First-principles data

formula	space group	functional	result
monoclinic K$_{4}$Be$_{3}$O$_{5}$	C2/c	HSE	calculated smallest direct band-gap energy E$_{g}$,dir 4.92 eV; calculated band gap in the presence of spin-orbit coupling 4.86 eV
tetragonal La$_{2}$Ag$_{3}$GaAl$_{4}$	P$\bar{4}$m2	r²SCAN	ε$_{2}$^inter(0.5 eV) 60; ε$_{2}$^inter(0.75 eV) 29; ε$_{2}$^inter(1 eV) 20; ε$_{2}$^inter(1.25 eV) 19; ε$_{2}$^inter(1.5 eV) 20; ε$_{2}$^inter(2 eV) 20
tetragonal Ca$_{2}$Pt$_{3}$AlSi$_{4}$	P$\bar{4}$m2	r²SCAN	V/N 17 Å³/atom
monoclinic Tl$_{3}$PmDy$_{2}$S$_{6}$	C2/m	r2SCAN+rVV10	S 3p-band center vs. VBM (occupied states) -2.57 eV
trigonal Tl$_{2}$Sn(PO$_{4}$)$_{2}$	P$\bar{3}$	r2SCAN shifted to the HSE06 gap	photon energy at which the direct absorption coefficient reaches 1 μm⁻¹ 5.07 eV; calculated offset of the absorption onset above the band gap 0.10 eV; photon energy at which the direct absorption coefficient reaches 10 μm⁻¹ 5.19 eV; coefficient of direct absorption for 589 nm light 0.00 per μm; η$_{max}$ of an ideal 0.5 μm thick solar cell (direct transitions only) 0.0 %
tetragonal Ba$_{2}$ScZn$_{3}$Sn$_{4}$	P$\bar{4}$m2	r²SCAN	product of resistivity and electron mean free path along the least favourable axis 98.7 ×10⁻¹⁶ Ω m²
orthorhombic Ba$_{2}$PdAg$_{3}$	Fmmm	r²SCAN	average net Bader charge per Ba atom 1.29 e; average net Bader charge per Pd atom -0.89 e; average net Bader charge per Ag atom -0.56 e
tetragonal Ti$_{3}$Ir$_{2}$Pd	P4/mmm	r²SCAN	palladium site moment 0.03 μB